Q: What does r2SCAN give for a Ga vacancy near the SiO<sub>2</sub>/GaN interface, polar faces (depth 1.2 Å in GaN, interface 2 = N-polar (000-1) GaN meeting SiO<sub>2</sub>, 4 N nearest neighbours) (remark: one site in one model; the defect moves or rebonds away from this site; includes a wider rearrangement of the stack; not converged with the cell's size; an unsure charge correction; the same calculation in HSE06 missed its lab check)?
A: The transition level above valence band of GaN (0/-3) is 1.54 eV.

Task: estimate the HISS result for the H-decorated V_N near the interface between Si<sub>3</sub>N<sub>4</sub> and the polar GaN surfaces (Si<sub>3</sub>N<sub>4</sub>/GaN interface 1, gallium-polar (0001) orientation of the GaN, 3.9 Å into the GaN) (remark: one site in one model; the passivant doesn't stay bonded at the defect; the same calculation in HSE06 missed its lab check).
Answer: transition level above valence band of GaN (+2/0) 2.55 eV